Simulation summary

r²SCAN predicts that Zn2BeO3 in C2/c has a ΔHf of -1.98 eV atom⁻¹.
r²SCAN predicts that TiIn2Ge in Cmcm has a ΔHf of -0.11 eV atom⁻¹.
r²SCAN gives Co2GePt in I-4m2 a ΔHf of -0.06 eV atom⁻¹.
r²SCAN predicts that Ti2MoMn in Fm-3m (no spin) has a ΔHf of 0.05 eV atom⁻¹.